[HSEsol] In₂CS (I-42d, #122): calculated VBM–CBM gap = 1.54 eV
[HSE06] Ti₃Pd₅ (P4/mmm, #123), uniaxially strained by -1.2% along [100]: calculated VBM–CBM gap = 0.00 eV
[GGA-PBEsol] Sr2Pd4As3 (I-4m2): calculated VBM–CBM gap = 0.00 eV
[HSE06] Zr3N (P6322): calculated VBM–CBM gap = 0.00 eV
[HSE06] AuAgGa₂ (Cmcm, #63): calculated VBM–CBM gap = 0.00 eV
[PBEsol+DMFT] C₁₄H₁₆Cu₂N₈S₄ (P-1, #2), at p = 1 GPa: calculated VBM–CBM gap = 0.00 eV
[r²SCAN] CaY3Zn8 (R3m), on the lattice of CaY3Al8: calculated VBM–CBM gap = 0.00 eV
[MN12-SX] Hf₂NbAl (Cmcm, #63), uniaxially strained by -3% along [001]: calculated VBM–CBM gap = 0.00 eV
[HSE06] LiGaS₂ (Fdd2, #43): calculated VBM–CBM gap = 4.16 eV; vs measured: LiGaS2 (Pna21): band gap 4.15 eV
[HSE06] NaAc₂FeSe₆ (Fm-3m, #225): calculated VBM–CBM gap = 0.00 eV
[HSE06] CsSr₂BiO₅ (Immm, #71): calculated VBM–CBM gap = 2.86 eV
[HSE06] Pt2Pb3 (P-3m1): calculated VBM–CBM gap = 0.00 eV
[rVV10] C₈H₆Br₄ (P-1, #2), at p = 6 GPa: calculated VBM–CBM gap = 2.43 eV
[r²SCAN] Pd₃Si₄ (R-3m, #166): calculated VBM–CBM gap = 0.00 eV
[r²SCAN] U₃RuRh₂Sn₃ (P-6, #174), (0001) plane strained biaxially by +1% (remark: doubtful): calculated VBM–CBM gap = 0.00 eV
[GGA-PBEsol] hemusite (Cu₆SnMoS₈): calculated VBM–CBM gap = 0.47 eV